First-principles data

* non-crystalline As$_{2}$Se$_{3}$, reaction As-As + HCl → As-Cl + H-As of one molecule with one As-As bond, at one 2.53 Å bond picked for a low product, with the attacked As bonded to 2 Se and 1 As, and the leaving As to 1 Se and 2 As at angles of 85° and 95° to the bond, in the product: r²SCAN+rVV10 (remark: a learned potential made the glass) distance d between the As at the site of attack and the leaving As 4.23 Å, r(As_attacked–Cl_molecule) 2.23 Å, separation between the incoming molecule's Cl and the transferred H 5.00 Å, d(As_leaving–H_transferred) 1.54 Å